First-principles data

- In3GaP4 [Cm]: PBE average distance from the P site to its 4 nearest neighbors 2.534 Å
- AlAs3Ga3P [No. 8]: PBEsol+D3 hole effective mass m_h* harmonically averaged over directions 0.153 m0
- B6Ni20Sn3 [No. 225], under uniaxial strain of -1.5% in the [111] direction: PBEsol (remark: doubtful) magnetic moment per atom 0.03 μ_B/atom
- rock-salt LaTe, biaxially strained by +1.5% in the (110) plane, cell otherwise fixed: r2SCAN theoretical band gap 0.00 eV [experimental value: unstrained LaTe (NaCl type, Fm-3m): band gap = 0 eV (a metal, no gap)]
- HfN4Nb2Zr [No. 25]: optB88-vdW (remark: doubtful: it includes the strain energy of another functional's geometry) formation enthalpy -1.61 eV atom⁻¹
- 2H-CSi [No. 186]: PBEsol CBM effective mass 0.35 m0 [experimental value: CSi (phase not stated): electron mass = 0.6 m_e (mean value)]
- O4Pb3Zn [No. 99]: PBE0@PBE theoretical E_g (direct) 3.462 eV
- B2NP [No. 187]: rVV10 elastic stiffness c44 6.75 GPa, ν_VRH 0.309
- L10 AuAg [P4/mmm], +1% biaxial strain in the (100) plane, other dimensions held: revTPSS electronic density of states near the Fermi level (within about 0.2 eV) 0.251 states/eV per atom, mean carrier speed at the Fermi energy 11.44 10⁵ m/s
- ordered Zr0.125Hf0.875Si [No. 47]: PET-MAD-S 1.6 (machine-learned potential) mean atomic volume 17.7 Å^3/atom
- Au4Cl3N3 [No. 5], under uniaxial strain of +3% in the [010] direction: PBEsol mean atomic volume 18.9 Å^3/atom
- Hf3O9Pb2Sn [No. 164]: MACE-MPA-0 (machine-learned potential) mean atomic volume 14.4 Å^3/atom